First-principles data

When Ni12FeTi3 (#123) is calculated with DFT (r2SCAN), the nearest neighbours (Fe–Ni) is 2.48 Å, the nearest neighbours (Ni–Ni) is 2.48 Å and the nearest neighbours (Ti–Ni) is 2.51 Å.